Simulation summary

PdSc5 in C2/m, no. 12 by GGA-PBEsol -> atomic volume 21 Å³ per atom
Al2InSc4N7 in R3m, no. 160 by PET-MAD-S 1.6 (machine-learned potential) (remark: without LO-TO splitting) -> top zone-centre optical mode 730 cm^-1
Sn2Zn4CdMg5 in I4/mmm, no. 139, biaxial ε∥ = +2.4%, (001) plane by r²SCAN -> minimum optical phonon frequency ω_min at the Γ point (imaginary modes negative) 23.74 cm^-1
PtB in Pnma, no. 62 by GGA-PBEsol -> theoretical density 15.05 g/cc, average nearest-neighbor distance 2.011 Å, cell parameter a 5.912 Å, unit-cell parameter b 3.036 Å, lattice constant c 5.063 Å, average nearest-neighbor distance at the 7-coordinate Pt site 2.460 Å [experiment: PtB (P63/mmc): density 17.253 g/cm³ (X-ray)]